| Crystal | Space group | Case | Method | Result |
|---|---|---|---|---|
| Ba2PtH6 | I4/mmm, #139 | - | r²SCAN | enthalpy of formation -0.6 eV/atom |
| Ba3Tm2S6 | I4/mmm, #139 | - | HSE06 | volume per atom 30 Å3/atom |
| K2CdSiS4 | C222 | - | HSEsol | calculated minimum vertical gap between the valence and conduction bands 3.73 eV; calculated density 3.08 g/cm^3; E_compound − E_competing phases 51 meV/atom |
| BaSrMo2O6 | P4/mmm, #123 | - | r²SCAN | calculated density 6.56 g/cm^3; E_compound − E_competing phases -1 meV/atom; cohesion energy 5.85 eV/atom; electronic density of states at the Fermi level N(E_F) 0.29 per eV per atom |
| SrZn2F2 | P-3m1, #164 | - | r²SCAN | volume per atom 18 Å3/atom |
| RbKO | Pnma | - | HSE06 | calculated bandgap 3.8 eV |
| TlYI4 | Pbcn, #60 | - | r²SCAN | calculated minimum vertical gap between the valence and conduction bands 3.30 eV |
| Sr2Eu2Sb2O | I4/mmm, #139 | - | r2SCAN+rVV10 | enthalpy of formation -1.9 eV/atom |
| Li7N2Cl | R3m, #160 | - | HSE06 | calculated minimum vertical gap between the valence and conduction bands 2.68 eV |
| LiAlSe2 | Pna21, #33 | - | r²SCAN | calculated density 3.42 g/cm^3; E_compound − E_competing phases -101 meV/atom; cohesion energy 3.82 eV/atom |
| MnPO4 | C2/c, #15 | double counting: following, kelvin: 600 | PBEsol+DMFT at 600 K, paramagnetic | E_g (DMFT, paramagnetic) 2.5 eV; DMFT long-time local moment along one axis in the paramagnetic state, maximum over sites 3.9 μB; max. local √⟨m_z²⟩ (DMFT) 3.99 μB |
| GaAsO3 | R-3, #148 | orbitals: As Ga O | r2SCAN+rVV10 | calculated monolayer E_g,dir − E_g 0.14 eV; isolated-layer ionization energy IE (work function if metallic) 6.28 eV; vacuum-level shift from one side of a freestanding layer to the other 0.00 eV; calculated E_g(monolayer) − E_g(bulk) 0.66 eV; net magnetic moment per unit area of a freestanding monolayer 0 μB per nm² |
| TlAlO2 | Fd-3m, #227 | - | r²SCAN | calculated density 6.84 g/cm^3; E_compound − E_competing phases 57 meV/atom; cohesion energy 5.11 eV/atom |
| Li4(PO4)F | P-1, #2 | - | HSE06 | calculated minimum vertical gap between the valence and conduction bands 8.14 eV |
| TlTmTe2 | R-3m, #166 | - | r2SCAN+rVV10 | bulk modulus 37 GPa |
| LiAlSi2N4 | Pmn21, #31 | - | PBE | enthalpy of formation -1.1 eV/atom |